Ge1 Te4(211) surface [#122] was studied in r²SCAN+rVV10 (remark: perhaps lowered by a distortion), where its surface energy equals 0.4 J/m2. Bi6 O12 Th1(10-1) surface [#1] was studied in DFT (r2SCAN), where its surface energy equals 0.6 J/m2. Within r²SCAN+rVV10, the (10-10) surface of Hf3Te4 [P63/m] is found to have a surface energy of 0.7 J/m2. Ru1 Sc2 Tc3(10-13) surface [#194] was studied in DFT (r2SCAN), where its surface energy equals 2.4 J/m2. Within DFT (r2SCAN), the (103) surface of MgIn2SiP4 [I-42m] is found to have a surface energy of 0.9 J/m2. The (201) surface of BeH2 [P42/mnm] was studied in DFT (r2SCAN), where its surface energy equals 0.0 J/m2. Within DFT (r2SCAN), the (100) surface of LaPd4Au [F-43m] is found to have a surface energy of 1.3 J/m2. C4 O1 Si4(11-21) surface [#164] was studied in DFT (r2SCAN), where its surface energy equals 2.8 J/m2. K1 P1 Pt1 Si2(110) surface [#107] was studied in DFT-PBEsol, where its surface energy equals 0.7 J/m2. Within DFT (r2SCAN), Cs4 S5 Sc2(01-1) surface [#2] is found to have a surface energy of 0.2 J/m2. Nb1 Se3 Tl1(101) surface [#19] was studied in r²SCAN+rVV10, where its surface energy equals 0.3 J/m2. Within DFT (r2SCAN), paraelectric LiNbO3(01-15) surface (remark: perhaps lowered by a distortion) is found to have a surface energy of 0.9 J/m2.